Formula  Case  Functional  Remark  Result
amorphous Ti47N33O20 with one Ti atom replaced by Ag  arithmetic mean over sites  DFT (r2SCAN)  not checked against measurements; a learned potential made the glass  ΔE_sub, reference: bulk Ag, bulk Ti 4.67 eV
substitutional Si impurity at a lattice site 4.6 Å beneath the (10-10) surface of Ru  -  BEEF-vdW on rescaled rev-vdW-DF2 geometries  the same calculation in rev-vdW-DF2 missed its lab check on pure metals  Si_Ru defect formation energy with chemical potentials from solid Si and solid Ru -0.38 eV
B_Si in ScSi(010) (Sc-terminated, site depth 5.4 Å)  axes c < a < b  r2SCAN+rVV10 on rescaled rev-vdW-DF2 geometries  the same calculation in rev-vdW-DF2 missed its lab check on pure metals; run without spin, though it may be magnetic  formation energy of substitutional B at the Si site relative to BH3(g) − 3/2 H2(g) and Si(s) -0.04 eV
Si substituting for one Mo atom 0.7 Å beneath the stepped Mo(321) surface  -  rev-vdW-DF2  this method missed its lab check on pure metals  Si_Mo defect formation energy with chemical potentials from solid Si and solid Mo -1.47 eV; energy of the impurity at this site relative to the same kind of site 4.0 Å deep (negative means more stable here) -1.11 eV
Hf_Si in TiSi2(111) (C54 phase, Si termination, depth 0.6 Å)  c > b > a cell setting  BEEF-vdW on rescaled rev-vdW-DF2 geometries  the same calculation in rev-vdW-DF2 missed its lab check on pure metals; the clean surface is partly reconstructed  Hf_Si defect formation energy with chemical potentials from solid Hf and solid Si 1.57 eV; energy of the impurity at this site relative to the same kind of site 4.4 Å deep (negative means more stable here) 0.32 eV
In substituting for one Si atom at a depth of 3.2 Å in Si-terminated Mo3Si(110)  -  RPBE on rescaled rev-vdW-DF2 geometries  the same calculation in rev-vdW-DF2 missed its lab check on pure metals  formation energy of substitutional In at the Si site relative to InH3(g) − 3/2 H2(g) and Si(s) 0.47 eV
S in place of one Si atom 0.4 Å below the Si-terminated TaSi2(10-12) surface  -  RPBE on rescaled rev-vdW-DF2 geometries  the same calculation in rev-vdW-DF2 missed its lab check on pure metals  formation energy of substitutional S on the Si site relative to H2S(g) − H2(g) and Si(s) -0.75 eV; energy of the impurity at this site relative to the same kind of site 4.2 Å deep (negative means more stable here) -1.99 eV
one substitutional boron atom on the molybdenum sublattice 0.1 Å beneath the Mo/Si-terminated (110) facet of tetragonal-phase MoSi2  boron relaxes away from the ideal site  BEEF-vdW on rescaled rev-vdW-DF2 geometries  the same calculation in rev-vdW-DF2 missed its lab check on pure metals  formation energy of substitutional B at the Mo site relative to BH3(g) − 3/2 H2(g) and Mo(s) 1.62 eV
Ru_Ta in Al3Ta(110) (Al-terminated, site depth 1.3 Å)  -  r2SCAN+rVV10 on rescaled rev-vdW-DF2 geometries  the same calculation in rev-vdW-DF2 missed its lab check on pure metals  Ru_Ta defect formation energy with chemical potentials from solid Ru and solid Ta 0.15 eV; energy of the impurity at this site relative to the same kind of site 4.0 Å deep (negative means more stable here) 0.05 eV
Br in place of one Rh atom in the top plane of the Rh(111) surface  Br relaxes off the site  r2SCAN+rVV10 on rescaled rev-vdW-DF2 geometries  the same calculation in rev-vdW-DF2 missed its lab check on pure metals; the slab may have a lower magnetic state; metastable, as the impurity lies lower away from the site  Br_Rh defect formation energy with chemical potentials fixed by gas-phase HBr minus ½ H2 for Br and the elemental solid for Rh -0.43 eV; energy of the impurity at this site relative to the same kind of site 4.3 Å deep (negative means more stable here) -3.87 eV
amorphous ZrB2 with one Zr atom replaced by Ru  arithmetic mean over sites  RPBE on r2SCAN geometries  not checked against measurements; a learned potential made the glass  ΔE_sub, reference: bulk Ru, bulk Zr 1.38 eV
substitutional I at a top-layer Si site of the Si-terminated CoSi2(111) surface  iodine relaxes away from the ideal site  RPBE on rescaled rev-vdW-DF2 geometries  the same calculation in rev-vdW-DF2 missed its lab check on pure metals; the thin clean slab is slightly more stable with its upper planes slid  I_Si defect formation energy with chemical potentials fixed by gas-phase HI minus ½ H2 for I and the elemental solid for Si -0.23 eV; energy of the impurity at this site relative to the same kind of site 6.1 Å deep (negative means more stable here) -4.19 eV